Computed values

Calculations on C15 Rh2Ca with DFT (LDA) yield a N(E) within ~0.2 eV of EF of 1.075 states/eV per atom.
Calculations on In2Nb3Hf (space group P1) with DFT-PBEsol yield a volume of 19.2 Å^3/atom.
Calculations on Ge3S2Te4 (space group P3m1) (biaxially strained by -0.5% in the (0001) plane) with r2SCAN+rVV10 yield a cell parameter a of 3.649 Å, a unit cell dimension c of 19.68 Å, a theoretical density of 5.798 g/cm3, a ⟨dNN⟩ of 2.653 Å, a minimum first-shell distance around Ge of 2.482 Å and a d_max from Ge to its first coordination shell of 2.784 Å.
Calculations on AlIn5Sb6 (space group Pm) with DFT-PBEsol yield a theoretical Eg of 0.00 eV.
With PET-MAD-S 1.6 (machine-learned potential), we obtain for Cs3In3Sb2 (space group R-3m) a C11 of 32.11 GPa, a C12 of 20.18 GPa, a C13 of 10.50 GPa, a C33 of 30.29 GPa and a C44 of 1.52 GPa.
With EAM (force field), we obtain for L21 AlCo2Ta (biaxially strained by -1% in the (110) plane) a volume of 13.6 Å^3/atom.
Calculations on Cu4Ru2NbTa (space group Pmm2) with DFT-r2SCAN yield a cell parameter a of 3.644 Å, a lattice constant b of 3.902 Å, a unit cell dimension c of 7.681 Å, a theoretical density of 11.10 g/cm3, a ⟨dNN⟩ of 2.596 Å and a minimum first-shell distance around Ta of 2.534 Å.
With AK13, we obtain for WSc6O12 (space group R-3) (P = 3 GPa) a theoretical smallest direct gap of 3.635 eV.
Calculations on TiBi2SrO6 (space group R3) with DFT-HSE06 yield a me* of 1.08 mₑ.
With HLE16, we obtain for Ba6K3SbAs2O3 (space group C2/m) a me* of 0.32 mₑ.
Calculations on MgAgSc2 (space group Cmcm) with DFT-PBEsol yield a N(E) within ~0.2 eV of EF of 0.946 states/eV per atom.
With DFT-PBEsol, we obtain for Ta4BaC6 (space group P4/mmm) a C33 of 266.1 GPa, a C44 of 43.63 GPa, an isotropic Poisson ratio (VRH) of 0.359, a longitudinal sound velocity vl (polycrystalline) of 5.093 km/s, a speed of sound (shear waves, polycrystal) of 2.386 km/s and a Debye temperature (elastic) of 325.7 K.
With DFT-PBEsol, we obtain for ScPtAgAl (space group F-43m) (on the lattice of ScPtCuAl) a C44 of 78.42 GPa, an isotropic Poisson ratio (VRH) of 0.389, a longitudinal sound velocity vl (polycrystalline) of 5.069 km/s, a speed of sound (shear waves, polycrystal) of 2.164 km/s and a Debye temperature (elastic) of 294.4 K.
Calculations on Al3B4P5As2 (space group Imm2) with DFT-HSE06 yield a theoretical Eg of 0.56 eV.
With PBEsol+D3(BJ), we obtain for Sb2Te3 (space group P-3m1) (+3% [1-100] uniaxial strain) (remark: doubtful: the gap is so narrow that the bands may be crossed or inverted) a theoretical Eg of 0.12 eV. As measured, unstrained Sb2Te3 (tetradymite, R-3m) has a band gap of 0.3 eV (298 K).
With MACE-MPA-0 (machine-learned potential), we obtain for Ca2Nb2O7 (space group C2/m) (+2% biaxial strain in the (001) plane, other dimensions held) a strain energy of 6.546 meV/atom and a mean in-plane stress σ∥ (positive = tensile) of 2.986 GPa.
With r2SCANh, we obtain for C34H28N4 (space group C2/m) a theoretical smallest direct gap of 1.560 eV.
With MACE-MPA-0 (machine-learned potential), we obtain for ZnBe3S3Te (space group Pm) a heat of formation of -0.69 eV per atom.
Calculations on Cu2ZnSiS4 (space group Pc) (-4.5% biaxial strain in the (001) plane, other dimensions held) with DFT-PBEsol yield a hole effective mass (harmonic mean over directions) of 0.729 mₑ, a strain energy of 53.91 meV/atom and a mean in-plane stress σ∥ (positive = tensile) of -11.79 GPa.
Calculations on AgAuLa2Mg4 (space group Amm2) (Amm2 chemical order, 67% hetero-pairs) with DFT-r2SCAN yield a cell parameter a of 8.158 Å, a lattice constant b of 4.625 Å, a unit cell dimension c of 10.56 Å, a theoretical density of 5.665 g/cm3 and a ⟨dNN⟩ of 2.858 Å.
With EAM (force field), we obtain for PtCo8 (space group I4/mmm) a C44 of 92.60 GPa, an isotropic Poisson ratio (VRH) of 0.358, a longitudinal sound velocity vl (polycrystalline) of 4.873 km/s, a speed of sound (shear waves, polycrystal) of 2.295 km/s and a Debye temperature (elastic) of 341.2 K.
Calculations on SnSc4SiS2 (space group I-4m2) with SevenNet-0 (machine-learned potential) yield a C11 of 184.3 GPa, a C12 of 21.28 GPa, a C13 of 37.44 GPa, a C33 of 169.3 GPa and a C44 of -23.12 GPa.
With HSE06+D3, we obtain for C10H8I2N2Pt (space group C2/c) (P = 1 GPa) (remark: doubtful) a me* of 2.34 mₑ.
Calculations on Ga3AlS4Br4 (space group Cm) (lattice parameters set to AlGa3S4I4 values) with EV93 yield a me* of 0.54 mₑ.
Calculations on CO2 (space group Pa-3) (P = 4 GPa) with r2SCAN+D4 (remark: doubtful) yield a hole effective mass (harmonic mean over directions) of 3.221 mₑ.
With DFT (LDA), we obtain for D019 Co3Mo (+1% biaxial (0001) strain at constant perpendicular cell length) a net magnetic moment μ of 0.06 μ_B/atom.
With PET-OMat-S (machine-learned potential), we obtain for Ni4Pt2CoFe (space group P-4m2) a lowest zone-center optical phonon frequency (negative if imaginary) of 65.30 cm^-1.
With r2SCAN+D3(BJ), we obtain for SbB2NAs2 (space group Imm2) (at 3 GPa) a N(E) within ~0.2 eV of EF of 0.218 states/eV per atom.
Calculations on In2AsSb (space group P4/nmm) (starting from the Pmmn structure) with DFT-r2SCAN yield a theoretical density of 6.579 g/cm3, a ⟨dNN⟩ of 2.802 Å, a cell parameter a of 5.742 Å, a unit cell dimension c of 6.527 Å and a closest interatomic contact involving indium of 2.890 Å.
Calculations on MnRu4Pb3 (space group I4/mmm) with DFT-PBEsol yield a volume of 16.6 Å^3/atom.
Calculations on In3LiP2Te2 (space group P-4m2) with DFT-PBEsol yield a volume of 28.4 Å^3/atom.
Calculations on Hg4PbSeTe4 (space group Imm2) (lattice parameters set to CdHg4SeTe4 values) with DFT-r2SCAN yield a ⟨dNN⟩ of 2.750 Å and a mean distance d_avg of the 4 nearest atoms from the Pb site of 2.980 Å.